DFT results

formula; symmetry; case; theory; computed difference between the minimum direct gap and the fundamental band gap of the freestanding monolayer [eV]; ionisation energy of a free-standing layer [eV]; vacuum level difference across the freestanding monolayer [eV]; computed bulk-to-monolayer band-gap widening [eV]; total magnetic moment per area of an isolated single layer [μB per nm²]
NbSe2Cl2; #12; -; vdW-DF-cx; 0.00; 5.32; 0.00; 0.65; 0
AcCl2F; #194; -; r2SCAN+rVV10; 0.10; 8.57; 0.00; 0.79; 0
BOF; Pca21; orbitals: B F O; r2SCAN+D4; 0.00; 10.90; 0.00; 0.13; 0
TlBiO2; #129; -; r2SCAN+rVV10; 0.32; 4.89; 1.91; 1.28; 0
LiMnRuBr6; #149; -; r2SCAN+U+rVV10; 0.12; 6.13; 0.00; 0.05; 10.7
Sn2P2Se6; C2/m; -; optB86b-vdW; 0.00; 5.12; 0.00; 0.56; 0